First-principles data

Within RPBE, substitutional Ge on the Al sublattice at the (211) twin boundary in θ-CuAl2 (area per solute atom of 0.74 nm²) (remark: not checked against measurements) is found to have a min E_seg vs. substitutional solute in bulk CuAl2 (E_seg < 0: segregation favored) of 0.01 eV.